Computed values

* Sr2YTaO6 (P21/c), (010) surface, 5.9 Å film: r2SCAN meta-GGA surface energy per unit area 1.19 J m⁻²
* RuAl2 (I4/mmm), Si(Ru), 1-in-9 replacement: HSE06 hybrid DFT energy of substitution 5.01 eV
* Nb5W3 (P4/mmm), (1 1 0) facet, film 9.1 angstroms in thickness: rev-vdW-DF2 density of states N(E) averaged over approximately EF ± 0.2 eV 0.990 states/eV per atom
* wolframite NiWO4, Pd(Ni), 25% Pd substitution: GW (G₀W₀@r2SCAN) (remark: not the ground state; doubtful: the run may have ended in a false, metastable or unconverged electronic or spin state) calculated widest gap in the density of states around EF 1.980 eV, calculated energy gap between occupied and unoccupied states 1.980 eV [observed: undoped NiWO4 (wolframite, P2/c): band gap = 2.97 eV]